Task: estimate the Tersoff (force field) result for wurtzite gallium mononitride (+3% (10-10) biaxial strain).
Answer: lowest Γ-point phonon frequency excluding acoustic modes (imaginary reported as negative) 154.7 cm^-1

Task: estimate the PBEsol result for AlGa2AsSb2 in I-4m2 (-1% axial strain in the [110] direction).
Answer: lowest Γ-point phonon frequency excluding acoustic modes (imaginary reported as negative) 54.19 cm^-1